Simulation summary

With TASK, we obtain for oxygen vacancy (V_O) close to the interface between amorphous Al2O3 and amorphous In3GaZn2O8 (site with 1 Ga, 1 In and 1 Zn neighbors in amorphous In3GaZn2O8, 2.8 Å away from interface 2) (remark: one site in one model; shallow levels aren't counted; includes a wider rearrangement of the stack; a lower structure may be missing) a thermodynamically stable charge state with EF at the valence band maximum of amorphous In3GaZn2O8 of 2 e and a stable charge state at the CBM of amorphous In3GaZn2O8 of 0.00 e.

With r2SCAN with half a core hole, we obtain for an O atom (neighbours Ga at 1.87 Å (which has 5 O), Zn at 1.92 Å (4 O), In at 2.04 Å (5 O); 2.71 Å from the defect) at an O vacancy (charge 0; the missing O was bonded to 1 In and 2 Ga; nearest metals In at 1.6 Å, Ga at 1.7 Å, Ga at 2.1 Å, Ga at 3.5 Å and Ga at 3.7 Å) in non-crystalline In–Ga–Zn oxide with [In]:[Ga]:[Zn] = 1:2:1 (remark: such values missed their lab check; a learned potential made the glass) a ΔE_onset (O K-edge XAS, relative to the same atom without the defect) of -0.72 eV and a shift in the center of gravity of the O K-edge absorption relative to the same atom without the defect of 0.74 eV.

With ωB97M-V/SMD//B3LYP-D4, we obtain for the first intermediate in the aqueous cleavage of the Si-O bond of Si(OH)2-O in the ring Si(OH)2O(Si(OH)2O) (a cluster model of strained SiO2) by H3PO4 (3 further explicit waters, etchant at 1 mol/L, associative path; at this point: adduct) a WBI of the Si–O bond to the leaving group of 0.61, an IAO partial charge of the central Si of 1.88 e and an intrinsic atomic orbital (IAO) charge of the departing oxygen of -1.02 e.

Calculations on gaseous BCl2(NMe3) (name: dichloro(trimethylamine)boron) with ωB97M-V without VV10//ωB97X-D3(BJ) (remark: not checked against measurements) yield an electronic contribution to the mean static polarizability of 13.9 Å³.

With rev-vdW-DF2, we obtain for CH3I adsorbed on Co(0001) (remark: this method missed its lab check on binding energies) a ΔG_ads (harmonic approximation, 200 °C, 10 Pa) of 0.15 eV, a ΔG_ads (harmonic approximation, 300 °C, 10 Pa) of 0.37 eV and a ΔG_ads (harmonic approximation, 400 °C, 10 Pa) of 0.58 eV.

Calculations on an isolated pair of neutral Pd and Cs atoms (lowest electronic state found, head-on collision, by centre-of-mass energy) with scalar-relativistic PBE0 (remark: not checked against measurements) yield a closest-approach distance at 1000 eV of 0.725 Å and a closest-approach distance at 3000 eV of 0.524 Å.

With PBEsol + Boltzmann transport with electron-phonon scattering, we obtain for B19 MoIr (Pmma) (axes b < a < c) (remark: the same calculation in r2SCAN missed its lab check on Hall coefficients for a constant mean free path) a low-field ordinary Hall constant at 295 K for a field applied along the a direction (positive if hole-like) of 2.59 ×10⁻¹⁰ m³/C, an initial slope dρ_H/dB of the ordinary Hall resistivity for B ∥ b at 295 K (negative if electron-like) of 3.36 ×10⁻¹⁰ m³/C, an initial slope dρ_H/dB of the ordinary Hall resistivity at 295 K for B ∥ c (negative if electron-like) of 1.89 ×10⁻¹⁰ m³/C, a direction-averaged ordinary low-field Hall coefficient RH at 295 K (negative for electrons) of 2.61 ×10⁻¹⁰ m³/C and a phonon-limited Hall mobility at 295 K from direction-averaged transport coefficients of 26 cm² V⁻¹ s⁻¹.

Calculations on a Zn atom (bonded to 5 O at 1.98 to 2.25 Å) in amorphous InGaZnO4 (defect-free, quenched sample 8) with LAK on r2SCAN geometries (remark: such values missed their lab check; a learned potential made the glass) yield a nuclear quadrupole coupling constant C_Q of ⁶⁷Zn of -17.2 MHz.

With PBEsol + Landauer transport, we obtain for the bcc Mo(110) / CsCl-type RuSi(110) junction (listed from the bottom up, matched at 11:6 surface cells, strained by up to 1.8%, each crystal's close-packed rows turned from the last one's by 9°) (remark: the same calculation in r2SCAN missed its lab check on sharp joins of pure metals; an idealized interface) a RA of 3.57 fΩ m², an average reflection probability R for electrons incident from the lower Mo side of 84.6 %, a mean electron reflection probability for incidence from the upper RuSi of 51.6 % and an area-normalised Landauer conductance, G/A of 0.1906 ×10¹⁵ S/m².

With DFT (r2SCAN), we obtain for Mo at the symmetric Σ11 (113)[1-10] tilt GB in face-centered cubic Ir (on Ir sites, solute coverage 8.16 atoms/nm²) (remark: the solute's site lies off the boundary plane) a shortest Mo–Ir interatomic distance of 2.64 Å, a min. Mo-Mo interatomic distance, d_min of 2.72 Å, a q_Bader(Mo solute) of 1.02 e and an additional expansion perpendicular to the boundary plane vs. the clean boundary of 0.05 Å.

With hybrid DFT (HSE06), we obtain for F on O's site in Pb2ZrTiO6 (R3m) (on the 9b site with 1 Ti + 1 Zr neighbours at a mean 2.05 Å) (remark: the host's gap is unsure; this method missed its lab check) a (+/0) thermodynamic transition level above the valence band edge of 3.10 eV and a (+/0) thermodynamic transition level below the conduction band edge of 0.83 eV.

Calculations on (2,4-dimethylpentadienyl)(ethylcyclopentadienyl)ruthenium adsorbed on a full inhibitor layer of butanethiol (bound by BuSH → C4H9S* + ½ H2; 5.7 per nm²), less one molecule per cell, on pristine Ru(0001) (lateral cell area: 1.57 nm²) with r2SCAN+rVV10 (remark: not checked against measurements) yield a molecular ΔE_ads (negative for binding) of -0.63 eV.

Calculations on the Cu_{Al} defect in alpha-Al2O3 (off-centre Cu configuration, q = -2, n_def = 1 × 10^20 cm^-3, phonon–electron scattering omitted, directional avg.) with PBEsol (partly with r2SCAN force constants) + T-matrix and Boltzmann transport (remark: the same calculation in r2SCAN missed its lab check on dopants that give free carriers; the defect's scattering is probably a little low; may not be converged in the phonon mesh) yield a lattice thermal conductivity at 300 K with defect scattering from force-constant changes only of 28.4 W/(m·K).

With r2SCAN+rVV10, we obtain for one Ar atom in amorphous Si4O5N2 network (lowest-energy interstitial site of one cell, centre 2.66 Å from the nearest pristine host atom, shortest contact with the host Ar···O 2.81 Å, static configuration) (remark: a learned potential made the glass) a highest harmonic vibrational wavenumber of the guest in the rigid glass of 160 cm-1, a 2nd highest harmonic vibrational wavenumber of the guest in the rigid glass of 100 cm-1 and a 3rd highest harmonic frequency from the guest-only partial Hessian of 60 cm-1.

Calculations on a Si dangling bond (backed by three Si, a centre of the Pb family) with added Cl near the interface of Si4O5N2/Si(001) interface (0.9 Å from interface 1 on the Si side) with hybrid DFT (HSE06) (remark: one site in one model) yield a total spin magnetization in charge state 0 of 0.00 μ_B, a shortest bond length of the Cl atom, to Si, charge state 0 of 2.098 Å and an IAO atomic charge of Cl for the defect in charge state 0 of -0.25 e.

With DFT (r2SCAN), we obtain for an O atom (bonded to 3 In; to 4 In without the defect; 2.03 Å from the defect) at an O vacancy (charge +2; the missing O was bonded to 3 In; nearest metals In at 2.1 Å, In at 2.5 Å, In at 3.3 Å, In at 3.4 Å and In at 3.5 Å) in amorphous form of In2O3 (remark: such values missed their lab check; a learned potential made the glass; includes a lasting rearrangement of the glass; the sign means little, as η is near 1) a ¹⁷O C_Q of 3.78 MHz and a quadrupolar asymmetry parameter ηQ of 1.

Calculations on cubic Sc-Ni compound ScNi (#221) (structure optimized with r2SCAN) with LAK yield a Sharvin conductance per unit area through the (001) plane of 0.920 ×10¹⁵ S/m², a Sharvin conductance per unit area through the (110) plane of 1.05 ×10¹⁵ S/m² and a Sharvin conductance per unit area through the (111) plane of 1.12 ×10¹⁵ S/m².

Calculations on an isolated [10-10] wire in vacuum, 0.83 nm in diameter, of hexagonal WC (tungsten carbide) (#187) (periodic W13C13 cell of 26 atoms, current parallel to the wire, at 300 K) with RPBE on rescaled r2SCAN geometries (remark: not checked against measurements; the k-mesh may miscount a channel) yield a ballistic Landauer conductance of 2.06 G₀, an area-specific ballistic conductance G_bal/A of 0.292 ×10¹⁵ S/m², a ballistic conductance per unit area relative to bulk of 1.06, a σ/σ_bulk in the constant relaxation time approximation with τ = τ_bulk of 0.367 and a majority-spin fraction of the ballistic conductance of 37 %.

With PBEsol on r2SCAN geometries, we obtain for Al on Hf's site (2.4 Å into the amorphous HfO2 from the electrode's outer plane; nearest its centre are Al at 0.0 Å, O at 1.8 Å and O at 1.9 Å) in a stack of amorphous HfO2 and amorphous SiO2 between TiN(001) electrodes with 1.7 more O per nm² (remark: atoms' shifts narrowly missed their lab check; one small model of the interface; includes a wider rearrangement of the stack) a defect-induced initial-state O 1s core-level shift for one atom 1.8 Å from the defect center of -0.26 eV, a defect-induced O 1s XPS binding energy shift in the initial-state approximation for the one atom of the lower-valued of 2 types located 1.9 Å from the center of the defect of -0.32 eV, a change in O 1s binding energy on introducing the defect (initial-state model, 2-atom average for the higher-valued of 2 kinds of site 1.9 Å from the defect centre) of -0.18 eV, a defect-induced initial-state O 1s core-level shift for one atom 2.1 Å from the defect center of -0.06 eV, a defect-induced initial-state N 1s core-level shift for one atom 2.4 Å from the defect center of -0.14 eV and a defect-induced initial-state Hf 4f binding-energy shift averaged over 2 atoms 3.1 Å from the defect center (lower-valued of 2 site types at that distance) of -0.15 eV.

Calculations on the reaction Zn(CH3)* + F* → Zn vacancy + ZnF(CH3)(g) at a top Zn atom (originally bonded to 5 F) on ZnF2(110) slab (lateral cell area of 1.65 nm²) with rev-vdW-DF2//r2SCAN+rVV10 (remark: not checked against measurements) yield an energy change on desorption of the etch product of 1.91 eV.

Calculations on gaseous MnCl(CO) (name: carbonylchloromanganese) with CCSD(T)//ωB97X-D3(BJ) (remark: not checked against measurements; spin-contaminated; the ion may have a lower form) yield an adiabatic electron affinity (EA_a) of 1.24 eV and an anion vertical detachment energy of 1.48 eV.

With ωB97M-V/SMD//B3LYP-D4, we obtain for the first intermediate in the aqueous cleavage of the Ge-Ge bond of Ge(GeH3)2(OH)-GeH3 (a cluster model of germanium) by OH⁻ (3 further explicit waters, etchant at 1 mol/L, associative path; at this point: adduct) a Ge(central)–Ge(leaving) Wiberg index of 0.95, an IAO partial charge of the central Ge of 0.46 e and an intrinsic atomic orbital (IAO) charge of the departing germanium of 0.24 e.

Calculations on the Zr_{i} defect in AlN (aluminum nitride) (most stable configuration on the diffusion path) with DFT (r2SCAN) (remark: not checked against measurements) yield a min eig(Pij), elastic dipole tensor, q = +2, EF − E_VBM = 0 (positive for expansion) of 23.5 eV, an intermediate principal component of the defect elastic dipole in charge state +2, Fermi energy at the valence-band maximum, positive for a defect that expands the host of 23.9 eV and an elastic dipole tensor, max. principal value (q = +2, EF at VBM, > 0 for expansion) of 44.3 eV.

Calculations on HNMe2 adsorbed on β-Si3N4(0001) with 6.0 NH2 and 6.0 NH per nm² (molecular adsorption, coverage 0.67 nm⁻²) with RPBE-D3//r2SCAN+rVV10 (remark: not checked against measurements) yield an Ead (negative values indicate attraction to the surface) of -0.43 eV.

Calculations on gaseous [W(OEt)5]2 with PBE0-D3(BJ) (remark: a ground state's spin is unsure) yield a molecular dipole of 0.05 D, a highest occupied molecular orbital (HOMO) energy of -4.64 eV, a calculated HOMO–LUMO gap of 3.29 eV, an E_ZPE of 1857.4 kJ/mol, a standard molar entropy S°_m(298 K) of 1109 J/(mol K) and a harmonic frequency of the mode with the highest IR intensity of 1153 cm-1.

With r2SCAN+rVV10, we obtain for CH4/Cu(111), clean surface (molecular adsorption, coverage 1.14 nm⁻²) a q_ads (Bader, net) of -0.02 e and a ΔΦ of -0.16 eV.

With r2SCAN+rVV10, we obtain for the reaction F(g) → F(surface) on initially bare Si(100), with buckled dimers (p(2×2)), after adsorbing 1.7 F per nm² (1.18 nm² cell) (remark: this method missed its lab check on metals) a mean energy of reaction for building up this coverage from zero of -5.72 eV.

With r2SCAN+rVV10, we obtain for monoclinic (P21/c) Hf0.5Zr0.5O2 with Si on 6.25% of the cation sites (clamped to the polar phase's (001) plane at -1% biaxial strain, in its own lowest orientation, one quasi-random Hf15Zr15Si2O64 cell) (remark: the monoclinic phase is strongly distorted) a CN_eff(Si) of 4.4, an average bond length of Si of 1.716 Å, a CN_eff(Hf) of 6.5, an average bond length of Hf of 2.115 Å, a CN_eff(Zr) of 6.4 and an average bond length of Zr of 2.128 Å.

Calculations on a single Ir atom adsorbed at a close-packed step of Mo(110) with transition-state theory on r2SCAN+rVV10 (remark: this method missed its lab check on barriers; the slab's magnetism may be an artefact) yield an adatom jump rate per path on the terrace at 25 °C of 0.0029 s⁻¹, an adatom jump rate per path on the terrace at 100 °C of 2.5 s⁻¹, an adatom jump rate per path on the terrace at 250 °C of 5500 s⁻¹ and an adatom jump rate per path on the terrace at 400 °C of 400000 s⁻¹.

Calculations on cubic Ge (#227) (under (111)[-1-12] shear, all other stress components relaxed) with DFT (r2SCAN) (remark: this method missed its lab check; in r2SCAN an instability sets in before the peak) yield an ideal shear strength (ISS) taken as the first peak in true stress of 9.67 GPa and a theoretical shear strength normalised by the shear modulus of 0.209.

Calculations on 1/2[1-11](110) slip in cubic Ir-Al compound IrAl (#221) (biaxially compressed by 2% in the plane) with PBEsol on r2SCAN geometries (remark: not checked against measurements; the energy rises all the way to the end) yield an unstable stacking energy, atoms relaxed only perpendicular to the fault plane of 1198 mJ/m².

With scalar-relativistic Hartree-Fock, we obtain for an isolated pair of neutral Y and Xe atoms (lowest electronic state found, relative to the separate atoms) (remark: not checked against measurements) a V(r = 1.4 Å) of 72.84 eV, a V(r = 1.5 Å) of 53.07 eV, a V(r = 1.6 Å) of 38.80 eV, a V(r = 1.8 Å) of 20.81 eV, a V(r = 2 Å) of 11.26 eV and a V(r = 2.2 Å) of 6.167 eV.